r2SCAN+U predicts that cubic Cu₆AmO₈Cl [Fm3̄m, no. 225] has a σ_abs/V for a small spherical nanoparticle in water at λ = 400–700 nm of 10 μm²/μm³ and a σ_abs/V for a small spherical nanoparticle in water at λ = 700–1350 nm of 3.1 μm²/μm³.

r²SCAN predicts that hexagonal Hf₄ZnSnN₂ [P6̄m2, no. 187] has a zinc electric field gradient (V_zz) of -11.1 ×10²¹ V/m², a η_Q(Zn) of 0.00, a magnitude of C_Q(Zn) of 32.8 MHz, a Zn NQR frequency ν_NQR (highest line) of 9.84 MHz, a tin electric field gradient (V_zz) of -23.8 ×10²¹ V/m² and a η_Q(Sn) of 0.00.

r²SCAN gives orthorhombic Ti₃Ta [Imm2, no. 44] a ρλ along the worst axis of 16.6 ×10⁻¹⁶ Ω m².

r²SCAN predicts that UNi2Ge2 [I4/mmm] has a ρλ along the worst axis of 30.5 ×10⁻¹⁶ Ω m².

r²SCAN predicts that monoclinic Sr₈Mn₃N₈ [C2/m, no. 12] has a net magnetic moment μ of 0.05 Bohr magnetons per atom.

r²SCAN predicts that Zr2Ni3Al5 [Cmc21] has an E_f of -0.64 eV per atom.

r2SCAN+rVV10 predicts that monoclinic CeSbOS₂ [P2₁/m, no. 11] has a site-resolved magnetic moment (Ce) of 0.76 μ_B.

r²SCAN predicts that orthorhombic YbIrGe [Pnma, no. 62] has a DOS at E_F with SOC of 2.09 per eV per atom.